DFT results

bare a-InGaZnO4 surface, surface Zn atom (bonded to 4 O; 1.6 Å below the adsorbate-free surface's top heavy atom) beside the adsorbed product of the step Ta(NMe2)5 → Ta(NMe2)4* + NMe2*, coverage = 0.86/nm2 | r²SCAN ΔSCF on r²SCAN+rVV10 geometries (remark: its lab check passed, but had no case like this; one small patch, and a learned potential made the glass; its calibration, in a metal, may not carry over; the product may have lower forms) | Zn 2p3/2 core-electron binding energy (CEBE) from the adsorbate-free substrate's vacuum level on a scale anchored to one measured line: 1027.06 eV